Ba3Zn2P4 in C2/m; DFT (r2SCAN); shortest distance between two atoms 2.245 Å
Y₂ScTe₂(100) surface in P4/mbm, 12.0 Å film; r2SCAN+SOC (remark: doubtful: it includes the strain energy of another functional's geometry); surface energy 0.86 J/m2
GeSiC₃ in Cm, neutral Ge monovacancy (site 1 of 2), 50-atom cell; hybrid DFT (HSE06); density of states within about 0.4 eV of the Fermi level 0.078 states/eV per atom
La₂Pt₄ZnGa₃ in P-4m2, neutral Pt-on-La antisite, 30-atom cell; DFT-PBEsol; density of states within about 0.4 eV of the Fermi level 0.532 states/eV per atom
Ga₃Al₂N₂P₃ in Cm; DFT (r2SCAN); formation energy -0.60 eV/atom
La₃Sc₂Ge₃ in P6₃/mcm, neutral N interstitial, 32-atom cell; HISS; density of states within about 0.4 eV of the Fermi level 0.636 states/eV per atom
Al₆PAs₅ in C2; hybrid DFT (HSE06); lattice constant a 12.63 Å; lattice constant b 5.646 Å; lattice constant c 7.987 Å; density 3.489 g/cm³; mean distance to the nearest neighbour 2.425 Å; β of the conventional cell 108.4 °
CsBi₂F₇, (100) thin film, about 7 Å thick (on the ordered crystal's own axes), with Cl for the outermost F; DFT (r2SCAN); ionization energy 7.49 eV